First-principles data

crystal	symmetry	system	theory	substitution energy [eV]
AlTiLa₃S₇	P6₃	Se_{S} center (site 3 of 3), 1/14 substitution	MACE-MPA-0 (machine-learned potential)	0.42